DFT results

Q: What does r²SCAN give for Ta substituting for Sn in MnSn2 (I4/mcm) (1 in 16)?
A: The unit-cell edge length a is 6.679 angstrom, the unit cell dimension c is 5.627 angstrom, the avg. dopant–NN distance (15 neighbors) is 3.212 angstrom and the per-atom volume change ΔV/V0 is -2.412 %.

Q: What does r²SCAN give for a neutral P-on-N antisite defect (PN) (site 5 of 5) in AlGa5N5P (Cm, monoclinic) (vs. pure elements, 36 atoms/cell)?
A: The formation energy is 2.3 eV.